Computed values

- In1 Si2 Sr1 Ti1 [P4/nmm, no. 129]: r²SCAN formation energy -0.32 eV/atom